Calculated properties

Within r²SCAN+SOC, tetragonal ScHfZn$_2$ (110) [#123] (6.9 Å thick film) is found to have a work function φ of 4.01 eV.
Within r2SCAN, monoclinic Ge$_{11}$C (100) [#5] (12.2 Å thick film) is found to have a work function φ of 4.47 eV.
Within r2SCAN, tetragonal RhCo$_8$ (100) [#139] (7.5 Å thick film) is found to have a work function φ of 4.37 eV.
Within r2SCAN, the (101) surface of CuGa2Te4 [I-42m] (10.3 Å film) is found to have a work function φ of 5.34 eV.
tetragonal Hf$_2$MnB$_2$ (101) [#127] (7.3 Å thick film) was studied in HSE06 (remark: doubtful), where its work function φ equals 3.56 eV.
The (010) surface of ZrMoGe [Pnma] (7.1 Å film) was studied in WC, where its work function φ equals 3.92 eV.
Within PBEsol, monoclinic BaGaSnSb$_3$ (010) [#11] (6.7 Å thick film) is found to have a work function φ of 4.05 eV.
Within r2SCAN, hexagonal Y$_6$Ga$_2$Al (10$\bar{1}$0) [#189] (13.5 Å thick film) is found to have a work function φ of 2.79 eV.
tetragonal YCoRuGe$_2$ (100) [#119] (10.1 Å thick film) was studied in rev-vdW-DF2, where its work function φ equals 4.60 eV.
orthorhombic SrAgZn$_2$In (010) [#44] (8.7 Å thick film) was studied in PBEsol, where its work function φ equals 3.44 eV.
Within HSE06, tetragonal FePt$_2$Zn (110) [#123] (5.9 Å thick film) (remark: doubtful) is found to have a work function φ of 4.82 eV.
Within PBEsol, a Bi atom occupying a Te lattice site (Bi$_\text{Te}$) (site 1 of 4) in a sheet of Sb$_2$STe$_2$ (on 1 of 8 sublattice sites) is found to have a work function φ of 4.99 eV.
Within HSE06, a slab cut parallel to the (101) plane of PtGaSi (slab thickness of about 10 Å, indexed in the ordered cell, Ga atoms nearest the surface replaced with Sn) (remark: doubtful) is found to have a work function φ of 4.51 eV.
tetragonal Sr$_2$Cu (101) [#140] (10.3 Å thick film) was studied in N12 (remark: doubtful: the cells may differ in a second way, such as a distortion that only some of them made, so their differences needn't come from the stated change), where its work function φ equals 2.32 eV.
Within PBEsol, the (010) surface of MgAu3Zn4 [C2/m] (5.5 Å film) is found to have a work function φ of 4.37 eV.
hexagonal Ca$_6$NiAs$_2$ (10$\bar{1}$0) [#189] (6.8 Å thick film) was studied in HISS, where its work function φ equals 2.67 eV.
orthorhombic Ag$_5$Cu$_4$ (100) [#42] (7.8 Å thick film) was studied in HSE06 (remark: doubtful), where its work function φ equals 4.11 eV.
Within r²SCAN+D3(BJ)-ATM, a sheet of Ta2Pt3S2Se8 [C2/m] (2 layers) is found to have a work function φ of 5.36 eV.
orthorhombic CoNi$_2$Te$_2$ (010) [#72] (20.7 Å thick film) was studied in r2SCAN, where its work function φ equals 4.39 eV.
Within PBEsol, orthorhombic Rh$_5$In$_6$ (001) [#71] (20.3 Å thick film) is found to have a work function φ of 4.53 eV.
Within optPBE-vdW, hexagonal TiCu$_2$Al (10$\bar{1}$0) [#194] (10.6 Å thick film) is found to have a work function φ of 4.08 eV.
orthorhombic Pd$_6$Au$_5$Al (001) [#71] (18.7 Å thick film) was studied in HSE06, where its work function φ equals 5.07 eV.
Within LDA, a slab cut parallel to the (110) plane of Sr$_2$MgZn (thickness ≈ 8 Å, Tl substituted for the outermost Mg) is found to have a work function φ of 2.26 eV.
Within r2SCAN, tetragonal CaNi$_2$Ga$_2$ (100) [#139] (8.1 Å thick film) is found to have a work function φ of 3.93 eV.
A slab cut parallel to the (010) plane of NiAgSe$_3$ (approximately 12 Å thick, indexed in the unit cell of the ordered structure) was studied in LDA, where its work function φ equals 5.23 eV.
Within r²SCAN+SOC, trigonal SrLaPt$_2$P$_2$ (11$\bar{2}$0) [#164] (4.1 Å thick film) is found to have a work function φ of 3.50 eV.
The (100) surface of SrAgAl2Si [Imm2] (6.3 Å film) was studied in LDA, where its work function φ equals 3.99 eV.
monoclinic Mg$_4$CuGa (001) [#15] (9.5 Å thick film) was studied in HSE06, where its work function φ equals 3.66 eV.
tetragonal Sc$_3$AuGa$_2$ (110) [#123] (4.8 Å thick film) was studied in PBEsol, where its work function φ equals 3.86 eV.
A slab cut parallel to the (101) plane of Mg$_5$PdAg$_4$ (approximately 13 Å thick, {510} in cubic notation, with lithium replacing the outermost silver) was studied in r2SCAN, where its work function φ equals 3.27 eV.
Within r²SCAN+SOC, monoclinic In$_3$Se$_2$S$_2$ (001) [#12] (6.6 Å thick film) is found to have a work function φ of 4.71 eV.
tetragonal AuSnSb$_2$ (110) [#122] (4.5 Å thick film) was studied in TASK, where its work function φ equals 4.64 eV.